Calculated properties

Crystal & Space group & Theory & Result \\
\hline
AlO(OH) & Cmc21 & r2SCAN+rVV10 & ferroelectric double-well depth 34.2 meV per atom; polarization switching barrier 34.2 meV per atom \\
LaTeCl & P4/nmm & r2SCAN+D4 & minimum optical vibrational frequency 62 cm^-1; highest zone-centre phonon wavenumber with the longitudinal-optical (LO) correction 244 cm^-1; total width Δω of the hyperbolic spectral ranges 113 cm^-1; lowest polar phonon frequency 97 cm^-1 \\